formula, symmetry, theory, ΔH_mix relative to Ba2SrNBi (P4/mmm) and Ba2CaNBi (P4/mmm) [meV atom⁻¹]
orthorhombic ordered Ba2Sr0.5Ca0.5NBi, Cmmm, SevenNet-0 (machine-learned potential), -3.513